Computed values

Within ωB97X-D3(BJ), gaseous BCl2(hfac) (name: dichloro(hexafluoroacetylacetonato)borane) is found to have a shortest B-Cl distance (center to ligand) of 1.790 Å, a longest B-Cl distance (center to ligand) of 1.813 Å, a B-O distance (center to ligand) of 1.525 Å, a Cl-B-Cl angle of 116 degrees, a smallest Cl-B-O angle of 107 degrees and a largest Cl-B-O angle of 109 degrees.